Calculated properties

Formula	Symmetry	Case	Theory	Remark	Result
cubic boron arsenide	No. 216	sheared along [$\bar{1}$$\bar{1}$2] on (111), cell otherwise free to relax	HSE06 on r2SCAN geometries	on a coarse k-mesh that may miss the band edges	bandgap at the r2SCAN peak stress 0.00 eV
cubic gallium arsenide	No. 216	under [211] uniaxial tensile stress	HSE06 on r2SCAN geometries	on a coarse k-mesh that may miss the band edges	bandgap at the r2SCAN peak stress 0.06 eV
Si	Fd-3m	cleavage through a sheet of Sb on Si sites in the (111) plane, 1.95 Sb per nm² or 1 per 4 primitive cells of the plane, neutral cell, cut between atomic planes 2.36 Å apart	r²SCAN	on a k-mesh that may miss the band edges	computed energy gap E$_{g}$ with the separation across the cleavage plane rigidly increased by 0.25 Å 0.00 eV; computed energy gap E$_{g}$ with the separation across the cleavage plane rigidly increased by 0.45 Å 0.00 eV; computed energy gap E$_{g}$ with the separation across the cleavage plane rigidly increased by 0.54 Å 0.00 eV; computed energy gap E$_{g}$ with the separation across the cleavage plane rigidly increased by 0.65 Å 0.00 eV; computed energy gap E$_{g}$ with the separation across the cleavage plane rigidly increased by 0.9 Å 0.00 eV; computed energy gap E$_{g}$ with the separation across the cleavage plane rigidly increased by 1.4 Å 0.00 eV
MgF2	P42/mnm	cleavage on the (110) plane, rutile-type structure, cut between atomic planes 0.69 Å apart, with F outermost on both sides	r²SCAN	on a k-mesh that may miss the band edges	computed energy gap E$_{g}$ with the separation across the cleavage plane rigidly increased by 0.15 Å 8.04 eV; computed energy gap E$_{g}$ with the separation across the cleavage plane rigidly increased by 0.3 Å 7.94 eV; computed energy gap E$_{g}$ with the separation across the cleavage plane rigidly increased by 0.4 Å 7.84 eV; computed energy gap E$_{g}$ with the separation across the cleavage plane rigidly increased by 0.45 Å 7.76 eV; computed energy gap E$_{g}$ with the separation across the cleavage plane rigidly increased by 0.6 Å 7.49 eV; computed energy gap E$_{g}$ with the separation across the cleavage plane rigidly increased by 0.8 Å 7.16 eV
Σ3 (110)/(114) asymmetric tilt boundary with a [1$\bar{1}$0] tilt axis in diamond-structured Ge	-	-	HSE06	from thin grains and few k-points, so it can be tenths of an eV off; the two grains' band edges are offset, which narrows the gap; may depend on the cell's size	computed bandgap 0.00 eV
rhombohedral lithium niobate	No. 161	LiNbO$_{3}$-type phase, under pure shear stress on (0001) along [$\bar{1}$100]	HSE06 on r2SCAN geometries	on a coarse k-mesh that may miss the band edges	bandgap at the r2SCAN peak stress 5.30 eV
Σ3 (110)/(114) asymmetric tilt boundary with a [1$\bar{1}$0] tilt axis in diamond-structured C	-	-	PBEsol	from thin grains and few k-points, so it can be tenths of an eV off; the two grains' band edges are offset, which narrows the gap; may depend on the cell's size	computed bandgap 1.56 eV
cubic indium phosphide	No. 216	(110) biaxial tension, equal in-plane strains, zero out-of-plane normal stress	HSE06 on r2SCAN geometries	on a coarse k-mesh that may miss the band edges	bandgap at the r2SCAN peak stress 0.17 eV